First-principles data

When Ru(dmbd)(CO)2 adsorbed on Ru(10-11) (dmbd: 2,3-dimethylbutadiene) is calculated with r²SCAN+rVV10//rev-vdW-DF2 (remark: the same calculation in rev-vdW-DF2 missed its lab check), the E_f (vs. Ru(s), CH4(g), H2O(g), H2(g)) is 6.18 eV. When F on O's site in amorphous InGaZnO4 of low density (5.24 g/cm³) (at an O site originally bonded to Zn at 2.02 Å, Zn at 2.04 Å, In at 2.22 Å, In at 2.23 Å, Fermi level at the conduction band minimum, against ½F2 and ½O2) is calculated with r2SCAN meta-GGA (remark: a learned potential made the glass; not checked against measurements; one site in one model), the E_form, charge state +1 is -1.19 eV. When atomic H adsorbed on Rh(111) precovered with 2.0 CH2CHCH2 per nm² (1.01 nm² cell) is calculated with RPBE//rev-vdW-DF2 (remark: the same calculation in rev-vdW-DF2 missed its lab check on clean surfaces), the formation energy with H2(g) as the reference state is -0.34 eV and the change in adsorption energy relative to the clean surface (positive = weaker binding) is 0.03 eV. When Mo(C2H5)Cp2Cl adsorbed on Mo(110) is calculated with optB88-vdW//rev-vdW-DF2 (remark: the same calculation in rev-vdW-DF2 missed its lab check; some starts fell apart, so it may be short-lived), the E_f (vs. Mo(s), CH4(g), HCl(g), H2(g)) is 7.60 eV. When CH2C(CH)CCH adsorbed on Ru/Si-terminated CsCl-type RuSi(110) is calculated with optB88-vdW//rev-vdW-DF2 (remark: the same calculation in rev-vdW-DF2 missed its lab check), the formation energy relative to CH4(g) and H2(g) is 6.40 eV. We ran optB88-vdW//rev-vdW-DF2 on adsorbed SiCH3 on Ir(111) (remark: the same calculation in rev-vdW-DF2 missed its lab check) and found that its ΔE_f (vs. CH4(g), SiH4(g), H2(g)) is -2.00 eV. We ran RPBE//rev-vdW-DF2 on adsorbed CF on W(110) (remark: the same calculation in rev-vdW-DF2 missed its lab check) and found that its ΔE_f (vs. CH4(g), HF(g), H2(g)) is 1.31 eV. We ran HISS on the nitrogen-on-oxygen substitutional defect in amorphous indium-gallium-zinc oxide (In:Ga:Zn molar ratio of 1:1:2) (E_F = E_CBM, chemical potentials from ½N2 and ½O2, O site with bonds of 1.92 Å to Ga, 1.94 and 2.03 Å to Zn and 2.20 Å to In before substitution) (remark: a learned potential made the glass; not checked against measurements, and a related check on crystals missed; one site in one model) and found that its E_form, charge state +1 is 6.65 eV and its E_form, charge state -1 is 3.66 eV. When amorphous gallium zinc oxide (1:5 Ga:Zn) with one O replaced by N (site: O, original bonds: Zn 1.93/1.95/1.95/2.02 Å, Fermi level: CBM, reference states: ½N2 and ½O2) is calculated with HSE06 hybrid DFT (remark: a learned potential made the glass; not checked against measurements, and a related check on crystals missed; a single hole may be bound too weakly; one site in one model), the E_form, charge state 0 is 4.74 eV.